{"formula": "UNiGa", "sg": "P-62m", "case": "(10-10) surface, ending in UNiGa over Ga and, on the other side, ending in Ga over Ni", "xc": "r2SCAN", "surface energy averaged over both terminations [J/m^2]": 1.57, "average of the principal surface stresses (mean of both faces, tension positive) [N/m]": 0.9}